Compound; Symmetry; Case; Functional; Separation of the neighboring ruthenium atoms pulled apart most under tensile loading to 0% strain [Å]; Separation of the neighboring ruthenium atoms pulled apart most under tensile loading to 1.2% strain [Å]; Separation of the neighboring ruthenium atoms pulled apart most under tensile loading to 3% strain [Å]; Separation of the neighboring ruthenium atoms pulled apart most under tensile loading to 6% strain [Å]; Separation of the neighboring ruthenium atoms pulled apart most under tensile loading to 9% strain [Å]; Separation of the neighboring ruthenium atoms pulled apart most under tensile loading to 12% strain [Å]
Ru; P63/mmc, no. 194; in uniaxial strain normal to (10-10), lateral lattice held; r²SCAN; 2.704; 2.729; 2.765; 2.827; 2.889; 2.951